Simulation summary

MoV2Si (Ama2), (110) surface plane, 5.8 Å slab by PBEsol → work function 4.16 eV
Ni2PdPtFe2 (P4/mmm), (101) surface plane, 10.2 Å slab by r²SCAN+rVV10 → work function 4.59 eV
AlNiRuMg (F-43m), (110) surface plane, 12.6 Å slab by PBEsol → work function 4.38 eV
Zn3Ni2Pd, thin (110)-oriented layer, roughly 8 Å in thickness, outermost Ni sites occupied by Pt by HSE06 → work function 4.56 eV
TaTi (Cmmm), (100) surface plane, 9.3 Å slab by r2SCAN → work function 4.74 eV
InAg2Ca (P63/mmc), (10-10) surface plane, 4.1 Å slab by WC (remark: doubtful) → work function 2.91 eV
YCuP, (11-20) film, about 8 Å thick (on the ordered crystal's own axes) by r2SCAN → work function 3.94 eV
Cd2Th (P6/mmm), (10-11) surface plane, 10.6 Å slab by HSE06 → work function 3.68 eV
Ru6Al5P (Immm), (001) surface, 12.5 Å film by r²SCAN+D3(BJ)-ATM → work function 4.73 eV
AuCu3-type Sn3Yb, (111) surface plane, 8.0 Å slab by BEEF-vdW → work function 3.98 eV
Mn2Fe5Co (R3m), (11-20) surface, 3.6 Å film by PBEsol (remark: doubtful) → work function 4.16 eV
Rh4IrNb5 (P4/mmm), (110) surface plane, 4.0 Å slab by r2SCAN → work function 4.23 eV